DFT results

When the first intermediate in the aqueous cleavage of the Si-O bond of Si(OSiH$_{3}$)(OH)F-OSiH$_{3}$ (a cluster model of SiO$_{2}$) by HF$_{2}$⁻ with NH$_{4}$⁺ (3 further explicit waters, etchant at 1 mol/L, its parts already together, associative path; at this point: adduct) is calculated with B3LYP-D4/C-PCM, the Si(central)–O(leaving) bond length is 1.673 Å.
We ran B3LYP-D4/C-PCM on the second intermediate in the aqueous cleavage of the Si-O bond of Si(CH2CH2CF3)(OH)2-OSiH3 (a cluster model of a low-k film or a silane's monolayer) by water (helped by H3PO4) (3 further explicit waters, etchant at 1 mol/L, associative path; at this point: adduct) and found that its Si(central)–O(leaving) bond length is 1.826 Å.
We ran B3LYP-D4/C-PCM on the first transition state in the aqueous cleavage of the Si-O bond of Si(OH)3-OH by water (helped by HF) (3 further explicit waters, etchant at 1 mol/L, associative path; at this point: Si-O forms) and found that its Si(central)–O(leaving) bond length is 1.696 Å, its imaginary frequency magnitude is 152 1/cm, its length of the partially formed Si-O bond is 2.244 Å and its angle between the forming bond and the leaving-group bond is 178 deg.
When the homogeneous gas-phase protolytic reaction between Si(OCH$_{3}$)$_{4}$ and CH$_{3}$SH producing Si(OCH$_{3}$)$_{3}$(SCH$_{3}$) and CH$_{3}$OH is calculated with ωB97X-D3(BJ), the reacting Si-O bond length in reactant 1 is 1.63 Å, the Mayer bond order of the reacting Si-O bond in the first reactant is 1.21, the q(Si) (Hirshfeld, reactant 1) is 0.55 e, the bond distance d(H–S) (reactant 2, reacting bond) is 1.34 Å and the H-S Mayer BO (reacting bond, reactant 2) is 0.98.
When the second intermediate along the reaction coordinate for Si–O cleavage by HF$_{2}$⁻ in water (SiO$_{2}$ modeled as a Si(OH)$_{2}$F-OSiH$_{3}$ cluster) (6 further explicit waters, etchant at 1 mol/L, associative path; at this point: adduct) is calculated with B3LYP-D4/C-PCM, the Si(central)–O(leaving) bond length is 1.944 Å.
We ran B3LYP-D4/C-PCM on the third transition state in the aqueous cleavage of the Si-O bond of Si(OH)2-O in the ring Si(OH)2O(SiH2O)3 (a cluster model of SiO2) by HF with HCl (3 further explicit waters, etchant at 1 mol/L, its parts already together, associative path; at this point: H transfer) and found that its Si(central)–O(leaving) bond length is 1.884 Å and its imaginary frequency magnitude is 394 1/cm.